First-principles data

* ZrIr3Al2 [#123]: r2SCAN meta-GGA C_abs/V of a small sphere in water (400–700 nm) 12 μm²/μm³, C_abs/V of a small sphere in water (700–1350 nm) 9.7 μm²/μm³